Calculated properties

IrB3 (iridium boride) (space group P-6m2) by r²SCAN => luminous transmittance of a 10 nm thick film 54 %